Calculated properties

According to RPBE on r2SCAN geometries, a substitutional Mn impurity at the Ti site in tetragonal Ti-Al compound TiAl₃ (I4/mmm) (remark: not checked against measurements) has a solution energy (against bulk Mn and bulk Ti) of 0.98 eV. According to r2SCAN+rVV10 on r2SCAN geometries, an Mo atom dissolved interstitially in amorphous Zr₂Al₂O₇ (net charge +3, Fermi energy at midgap, cell average over ground-state sites) (remark: not checked against measurements; a learned potential made the glass) has a solution energy (against bulk Mo) of 0.61 eV and a solution energy (against a free Mo atom) of -5.37 eV. At the PBEsol on r2SCAN geometries level, a substitutional Hf impurity at the Ni site in cubic Ni-Al compound NiAl (Pm3̄m) (remark: not checked against measurements) shows a solution energy (against bulk Hf and bulk Ni) of 2.83 eV. At the PBE0-D3(BJ) on r2SCAN+rVV10 geometries level, one triplet O2 molecule in OSG (SiCOH) with one methyl group per Si atom (modeled as Si₂₂C₂₂O₃₃H₆₆) (most favorable site in one cell, center to nearest glass atom 2.45 Å before insertion, shortest contact after insertion 2.72 Å for O–H) (remark: not checked against measurements; the glass is a bond-switching model; the search can miss sites where the gas takes an electron or reacts) shows a solution energy (from the free gas, negative if bound) of -0.16 eV.